Simulation summary

crystal & system & functional & remark & offset of the solid's Fermi-referenced Hf 4f binding energy from the vacuum-referenced Hf 4f ionization energy of gaseous HfF4 [eV] \\
\hline
W(001)/orthorhombic Hf0.5Zr0.5O2/W(001) stack with 6.0 extra O atoms per nm² & Hf atom (bonded to 6 O at 2.01 to 2.23 Å; 2.1 Å from the defect's centre; 3.1 Å into the orthorhombic Hf0.5Zr0.5O2 from the electrode's outer plane that the polarization points away from) at an O vacancy (1.4 Å outside the electrode's outer plane that the polarization points away from) in a stack & LAK ΔSCF on r²SCAN geometries & atoms' shifts narrowly missed their lab check; one small model of the interface; the stack has a lower, rebuilt form; atoms move off their sites; the defect has rebonded away from its first site; the oxide's binding energies are probably too high & -8.68 \\